DFT results

Cu2Au3Al in Cmmm was studied in r2SCAN, where its free-carrier plasma frequency equals 7.61 eV, its RMS Fermi velocity equals 11.0 ×10⁵ m/s, its product of resistivity and mean free path equals 9.58 ×10⁻¹⁶ Ω m², its minimum plasma frequency equals 7.43 eV, its largest principal plasma frequency equals 7.71 eV and its resistivity scaling figure of merit ρλ for the best axis equals 9.16 ×10⁻¹⁶ Ω m².